HSE06 predicts that a Hf interstitial defect in diamond cubic Si [Fd-3m] (charge 0, spin 1, about C3v symmetry, nucleus: Si with 4 Si at 2.34 to 2.46 Å and 1 Hf at 2.77 Å, 2.77 Å from the atom with the most spin, mean of 3 alike) (remark: the ground state is unsure; sensitive to the k-mesh) has a net spin on the atom (in its Voronoi cell) of 0.122 electrons, a net s spin on the atom (in its PAW sphere) of 0.001 electrons, a net p spin on the atom (in its PAW sphere) of 0.035 electrons and a net d spin on the atom (in its PAW sphere) of 0.002 electrons.